DFT results

## Rb3Lu3Te2S4 (space group P-3m1)
PBEsol, fully quasi-harmonic results
full-QHA α_V/3 at 300 K (PBEsol): 16.9 ppm/°C

## Lu2Ni2Zn (space group Immm)
r²SCAN results
formation energy: -0.49 eV atom⁻¹